Calculated properties

La4InAl (C2/m) was studied in r²SCAN, where its first-neighbor distance r(La–La) equals 3.24 Å, its nearest-neighbour La–Al distance equals 3.33 Å and its nearest-neighbour La–In distance equals 3.42 Å.
Within r²SCAN, Cu2Ag2Au5 (C2/m) is found to have a nearest-neighbour Cu–Au distance of 2.75 Å and a nearest-neighbour Ag–Au distance of 2.80 Å.
Within r²SCAN, VCrSi4 (P2) is found to have a nearest-neighbour Cr–Si distance of 2.44 Å, a first-neighbor distance r(Si–Si) of 2.45 Å and a nearest-neighbour V–Si distance of 2.46 Å.
Fe2RhSi (P4mm) was studied in r²SCAN, where its first-neighbor distance r(Fe–Fe) equals 2.43 Å, its nearest-neighbour Fe–Si distance equals 2.43 Å and its nearest-neighbour Rh–Si distance equals 2.49 Å.
Within r²SCAN, LaN (Pmmn) is found to have a nearest-neighbour La–N distance of 2.56 Å.
FeSi2 (C2/m) was studied in r²SCAN, where its first-neighbor distance r(Si–Si) equals 2.27 Å and its nearest-neighbour Fe–Si distance equals 2.28 Å.
Within r²SCAN, Y2PdAu8 (Immm) is found to have a nearest-neighbour Pd–Au distance of 2.61 Å, a first-neighbor distance r(Au–Au) of 2.76 Å and a nearest-neighbour Y–Au distance of 2.94 Å.
Within r²SCAN, YSc3Au4 (R-3m) is found to have a nearest-neighbour Sc–Au distance of 2.80 Å and a nearest-neighbour Y–Au distance of 3.06 Å.
Ca2S (R-3m) was studied in r2SCAN+rVV10, where its nearest-neighbour Ca–S distance equals 2.82 Å and its first-neighbor distance r(Ca–Ca) equals 3.95 Å.
Y2In3Sn3 (Pmmm) was studied in r²SCAN, where its first-neighbor distance r(In–In) equals 3.25 Å, its nearest-neighbour Y–Sn distance equals 3.25 Å and its nearest-neighbour In–Sn distance equals 3.26 Å.
FeGa2Se4 (P-42m) was studied in r²SCAN, where its nearest-neighbour Ga–Se distance equals 2.43 Å and its nearest-neighbour Fe–Se distance equals 2.45 Å.
Within r2SCAN+U, Bi11Co2O20 (P1) is found to have a nearest-neighbour Co–O distance of 1.76 Å and a nearest-neighbour Bi–O distance of 2.05 Å.
Within r²SCAN, Ag4Au7Ge (P-1) is found to have a nearest-neighbour Au–Ge distance of 2.57 Å, a first-neighbor distance r(Au–Au) of 2.71 Å, a first-neighbor distance r(Ag–Ag) of 2.83 Å and a nearest-neighbour Ag–Au distance of 2.83 Å.
Co2AuSi4 (R-3m) was studied in r²SCAN, where its nearest-neighbour Co–Si distance equals 2.28 Å and its nearest-neighbour Co–Au distance equals 2.55 Å.
Within r²SCAN, SrAu5Sn2 (Immm) is found to have a nearest-neighbour Au–Sn distance of 2.67 Å and a nearest-neighbour Sr–Au distance of 3.45 Å.
SrAuSi (P-6m2) was studied in r²SCAN, where its nearest-neighbour Au–Si distance equals 2.47 Å and its nearest-neighbour Sr–Si distance equals 3.39 Å.
Within r2SCAN+U+rVV10, PaTiBr6 (C2/m) is found to have a nearest-neighbour Ti–Br distance of 2.70 Å and a nearest-neighbour Pa–Br distance of 2.79 Å.
Within r²SCAN, Ca6Ag2Ga (Fmmm) is found to have a nearest-neighbour Ca–Ag distance of 3.15 Å and a nearest-neighbour Ca–Ga distance of 3.16 Å.
Within r²SCAN, Rb2Cd3ScF12 (R-3m) is found to have a nearest-neighbour Sc–F distance of 2.01 Å, a nearest-neighbour Cd–F distance of 2.15 Å and a nearest-neighbour Rb–F distance of 3.04 Å.
Ac3CuAl2O9 (P-3m1) was studied in r²SCAN, where its nearest-neighbour Al–O distance equals 1.91 Å, its nearest-neighbour Cu–O distance equals 1.99 Å and its nearest-neighbour Ac–O distance equals 2.72 Å.
HfAgAu4 (C2/m) was studied in r²SCAN, where its first-neighbor distance r(Au–Au) equals 2.84 Å, its nearest-neighbour Ag–Au distance equals 2.87 Å and its nearest-neighbour Hf–Au distance equals 2.89 Å.
Within r²SCAN, Sr2AgAu3Ge4 (P-4m2) is found to have a nearest-neighbour Au–Ge distance of 2.54 Å, a nearest-neighbour Ag–Ge distance of 2.66 Å and a nearest-neighbour Sr–Ge distance of 3.39 Å.
In12Sn2Bi7 (P-6) was studied in r2SCAN+rVV10, where its first-neighbor distance r(In–In) equals 3.02 Å, its nearest-neighbour In–Bi distance equals 3.14 Å, its nearest-neighbour Sn–Bi distance equals 3.26 Å and its first-neighbor distance r(Sn–Sn) equals 3.29 Å.
NiCo2Te4 (Fd-3m) was studied in r²SCAN, where its nearest-neighbour Ni–Te distance equals 2.44 Å and its nearest-neighbour Co–Te distance equals 2.55 Å.